First-principles data

## CuAl3 (space group P63/mmc)
GGA-PBEsol results
remark: doubtful
density of electronic states g(E) within roughly 0.2 eV on either side of the Fermi level: 0.390 states/eV per atom

## C40 vanadium disilicide, -4.5% biaxial strain in the (10-10) plane
r²SCAN results
density of electronic states g(E) within roughly 0.2 eV on either side of the Fermi level: 0.468 states/eV per atom
energy relative to the unstrained structure: 87.40 meV atom⁻¹
half-trace of the in-plane stress tensor (compression negative): -26.91 GPa